Computed values

* Heusler SnPd2Ti (Fm-3m): r²SCAN-L ΔEf -0.54 eV/atom
* PdCoSi2 (Pmc21), at the lattice parameters of IrPdSi2: r²SCAN+rVV10 electronic DOS in a window of about ±0.2 eV centered on the Fermi energy 0.273 states/eV per atom
* Ni2ZrP2 (I4/mmm): HSE12s electronic DOS in a window of about ±0.2 eV centered on the Fermi energy 0.174 states/eV per atom
* Rh2MgYGe2 (P-3m1): BEEF-vdW cell volume per atom 17.8 A^3/atom
* AlGa2InP4 (C2/m): r²SCAN crystallographic density Dx 4.728 g/cc, average nearest-neighbor distance 2.555 Å, unit-cell edge length a 13.76 Å, unit cell dimension b 3.661 Å, c 6.360 Å, ∠(a, c) of the conventional cell 117.3 deg
* AlAuZr (F-43m): HSE12 calculated direct gap Eg,dir 1.016 eV
* SrTa2O6 (strontium metatantalate) (C2/m), strained +2.4% in shear between [100] and [010]: HSE calculated direct gap Eg,dir 5.823 eV, strain energy per atom 1.300 meV/atom, shear stress 1.179 GPa; vs experimental value: unstrained SrTa2O6 (orthorhombic, Pnma): band gap 4.4 eV
* NbCrBa2S4O2 (I4/mmm): r²SCAN (remark: not the ground state; doubtful: the cell and its end members may not have kept one structure) energy of mixing ΔE_mix (reference states: Ba2CrNbO6 and Ba2CrNbS6, both in space group Fm-3m) 49.73 meV/atom